First-principles data

formula	space group	system	method	result
Sn<sub>2</sub>Cd<sub>2</sub>Se<sub>3</sub>Te	No. 99	-	SevenNet-l3i5 (machine-learned potential)	average volume per atom 27.3 Å³ per atom
calcium chromium manganese phosphide (CaCrMnP<sub>2</sub>)	No. 119	Na<sub>Ca</sub>, site fraction 1/5	DFT-PBEsol	unit-cell edge length a 3.819 angstrom; cell length c 10.05 angstrom; average nearest-neighbor distance at the 16-coordinate dopant site 3.070 angstrom; atomic volume change ΔΩ/Ω<sub>0</sub> -0.511 %